First-principles data

compound & symmetry & functional & remark & formation energy from the elements [eV per atom] & experimental value \\
\hline
3C-SiC & F-43m & PBE & doubtful: it includes the strain energy of another functional's geometry & -0.27 & formation enthalpy -65.3 kJ/mol, or -0.338 eV/atom (β, cubic, 298 K) \\